rev-vdW-DF2 predicts that an ordered monolayer of the sulfonic acid C6H6O3S (R-SO3H → RSO3* + H*, R = phenyl, H* on a surface anion) on bare tetragonal SrTiO3(001), TiO2-ended (2.2 molecules per square nanometre, with 2 in the computational cell) has a mean number of bonds to the surface of 2 per molecule and a mean bond length from the molecule's O to the surface's Ti of 2.08 Å. rev-vdW-DF2 gives an ordered monolayer of the thiol C6H6S (R-SH → RS* + H*, R = phenyl, H* on a surface anion) on uncoated GaN(101̄0) substrate (4.06 molecules per square nanometre, with 2 in the computational cell) a mean number of bonds to the surface of 1.5 per molecule and a mean bond length from the molecule's S to the surface's Ga of 2.42 Å.